DFT results

HSEsol run on Rb₂RuCl₅Br in I4mm, no. 107, (100) surface plane, 14.1 Å thick finished: ionization potential = 7.07 eV
HSE06+D3 run on ZrGeSSe3 in Cmc21, sheet, 2 layers finished: cleavage energy = 0.28 J/m²
HSE06 run on Li₄SrBi₂ in R3̄m, no. 166 finished: volume = 24.4 Å³ per atom
PBEsol run on ordered ScP₀.₅As₀.₅ in R3̄m, no. 166 finished: density of states within about 0.4 eV of the Fermi level = 0.153 states/eV per atom